Computed values

SnNbBa2Se6 (#123); SevenNet-l3i5 (machine-learned potential); C11 95.51 GPa; C12 27.07 GPa; C13 25.91 GPa; C33 82.21 GPa; C44 -3.33 GPa
CsRe2P2 (I4/mmm); PET-OMat-S (machine-learned potential); C11 62.01 GPa; C12 97.42 GPa; C13 26.36 GPa; C33 59.13 GPa; C44 18.48 GPa
SnSrO2 (#160); MACE-MPA-0 (machine-learned potential); C11 84.48 GPa; C12 75.57 GPa; C13 37.80 GPa; C33 64.93 GPa; C44 28.73 GPa
fcc molybdenum; GGA-PBEsol (remark: doubtful: the cell is unstable against strain in DFT); C11 128.2 GPa; C12 317.8 GPa; C44 0.33 GPa
ZnPbTe2 (#160); GGA-PBE (remark: doubtful: the cell is unstable against strain in DFT); C11 43.26 GPa; C12 19.27 GPa; C13 16.18 GPa; C33 34.97 GPa; C44 -6.46 GPa
Pd2RuCo2Si5 (#99); PET-OMat-S (machine-learned potential); C11 246.6 GPa; C12 136.0 GPa; C13 155.4 GPa; C33 218.3 GPa; C44 -7.62 GPa
Bi2S2Se (#164); PBE+D3(BJ) (remark: doubtful: the cell is unstable against strain in DFT); C11 15.20 GPa; C12 24.17 GPa; C13 18.66 GPa; C33 32.10 GPa; C44 -3.81 GPa
HfO2 (P42/nmc); MACE-MPA-0 (machine-learned potential); C11 351.7 GPa; C12 242.3 GPa; C13 42.92 GPa; C33 264.2 GPa; C44 -9.80 GPa
LaScO3 (P3m1); PW91 (remark: doubtful: the cell is unstable against strain in DFT); C11 183.0 GPa; C12 138.4 GPa; C13 65.97 GPa; C33 114.2 GPa; C44 54.60 GPa
HgPbSeTe (#160); PET-MAD-S 1.6 (machine-learned potential); C11 59.18 GPa; C12 43.32 GPa; C13 35.54 GPa; C33 67.53 GPa; C44 4.39 GPa
Sr3LaSi8 (R32); SevenNet-0 (machine-learned potential); C11 73.24 GPa; C12 59.32 GPa; C13 48.48 GPa; C33 94.01 GPa; C44 2.17 GPa
AlAgCoRu (#216); SevenNet-0 (machine-learned potential); C11 103.5 GPa; C12 131.6 GPa; C44 4.72 GPa